Calculated properties

According to hybrid DFT (HSE06), tetragonal (P42/nmc) ZrO₂ co-doped with Al on 6.25% and Gd on 6.25% of the cation sites, with compensating vacancies on 3.12% of the O sites (unstressed, disorder represented by a single Zr₂₈Al₂Gd₂O₆₂ quasirandom cell) (remark: not checked against measurements) has a one third of the trace of the optical dielectric tensor of 4.58.
At the rev-vdW-DF2 level, the reaction Al(CH3CH(CH2)CH3)3(g) + RuO4(g) → RuAl(s) + 3/2 CH3CH(CH3)CH3(g) + 3/2 CH3C(CH2)CH3(g) + 2 O2(g) (remark: this method missed its lab check, putting depositions too far uphill) shows a reaction energy without zero-point or thermal corrections of 2.01 eV, a reaction Gibbs energy at 200 °C with all gaseous species at partial pressures of 1 bar of -0.26 eV, a reaction Gibbs energy at 300 °C with all gaseous species at partial pressures of 1 bar of -0.71 eV and a reaction Gibbs energy at 400 °C with all gaseous species at partial pressures of 1 bar of -1.15 eV.
At the DFT (r2SCAN) level, amorphous gallium zinc oxide (1:5 Ga:Zn) with one O replaced by N (O site initially coordinated by four Zn (1.85, 1.94, 2.02, 2.44 Å), Fermi level at the CBM, chemical potentials from ½N₂ and ½O₂) (remark: a learned potential made the glass; not checked against measurements, and a related check on crystals missed; one site in one model; includes a lasting rearrangement of the glass) shows a formation energy in charge state -1 of 3.45 eV.
At the DD-PBE0 level, oxygen interstitial (O_i) in a-In-Ga-Zn-O with In:Ga:Zn = 4:2:3 (at a site where it rests at charge 0 as a peroxide ion, with O bonded to Ga at 1.96 Å, Zn at 2.07 Å, and O bonded to Zn at 2.19 Å, In at 2.29 Å, In at 2.37 Å, Fermi level at the conduction band minimum, against ½O2) (remark: a learned potential made the glass; not checked against measurements, and a related check on crystals missed; a single hole may be bound too weakly; one site in one model) shows a formation energy in charge state -1 of 0.69 eV.
According to transition-state theory on rev-vdW-DF2//r2SCAN+rVV10, pentakis(dimethylamido)tantalum adsorbed on a full inhibitor layer of aniline (bound by aniline → C6H6N* + ½ H2; 1.9 per nm²), less one molecule per cell, on clean (0001) surface of ruthenium (slab cell with a surface area of 1.57 nm²) (remark: not checked against measurements; with estimated vibrations) has an Arrhenius E_des for intact molecular desorption at 250 °C of 0.96 eV, a log10 of the rate coefficient for molecular desorption in s⁻¹ at 150 °C of 8.2, a log10 of the rate coefficient for molecular desorption in s⁻¹ at 250 °C of 10.4 and a log10 of the rate coefficient for molecular desorption in s⁻¹ at 350 °C of 11.8.
According to ωB97M-V//ωB97X-D3(BJ), the gas-phase dissociative electron attachment e⁻ + Zr(NMe2)2 → Zr(NMe2) + NMe2⁻ (remark: not checked against measurements; a ground state's spin is unsure; spin-contaminated) has a reaction threshold energy from thermochemistry at 0 K of 3.29 eV.
According to harmonic transition-state theory on rev-vdW-DF2, the decomposition of surface-bound SiH₄ to surface-bound SiH₃ and H on Mo(110) with 4.5 coadsorbed N(CH₃)₂ per nm² (lateral cell area: 1.12 nm²) (remark: this method missed its lab check on clean surfaces' barriers; the layer rearranges into a higher form than its reference, and a lower one may exist) has a 300 °C reverse rate constant per site at unit coverages, log10(k/s⁻¹) of 1.3 and a log10 of the reactive uptake coefficient at 300 °C, excluding site blocking by the layer of 0.0.
At the DFT (r2SCAN) level, SiC (silicon carbide) (No. 186) (polytype 4H, shear plane (11-20), shear direction [0001], other σ_ij = 0) (remark: past the first instability in r2SCAN) shows a frequency of the softest non-translational phonon mode in a small supercell under 35% shear strain (negative values denote imaginary modes) of 2.45 THz.